First-principles data

RPA@r²SCAN gives SnCdTeO6 in No. 149 an E_form of -1.46 eV/atom.

DFT-PBEsol predicts that CoFe2Ge in No. 123 has an E_form of -0.14 eV/atom.

MS2 gives Al2InNP2 in No. 119 an E_form of -0.53 eV/atom.

r²SCAN+D3(BJ)-ATM predicts that LiNa2Se3 in No. 8 (remark: doubtful: it includes the strain energy of another functional's geometry) has an E_form of -0.96 eV/atom.